r²SCAN+rVV10 gives the reaction Ge-Ge + H2S → Ge-SH + H-Ge of one molecule with one Ge-Ge bond in GeSe glass (at one 2.5 Å bond picked for a low product and as typical, with the attacked Ge bonded to 3 Se and 1 Ge, and the leaving Ge to 4 Ge at angles of 82°, 107° and 112° to the bond, before the molecule comes) (remark: a learned potential made the glass) a net atomic charge on the attacked Ge (Bader) of 0.71 e and a Bader charge on the leaving Ge atom of 0.08 e.
r²SCAN+rVV10 gives the reaction Ge-Se + NH3 → Ge-NH2 + H-Se of one molecule with one Ge-Se bond in amorphous GeSe2 (at one 2.37 Å bond picked for a low transition state, with the attacked Ge bonded to 4 Se, and the leaving Se to 2 Ge at an angle of 101° to the bond, in the product) (remark: a learned potential made the glass) a net atomic charge on the attacked Ge (Bader) of 1.32 e, a Bader charge on the leaving Se atom of -0.11 e, a Bader charge on the N atom of the molecule of -1.32 e and a Bader charge on the transferred H atom of -0.07 e.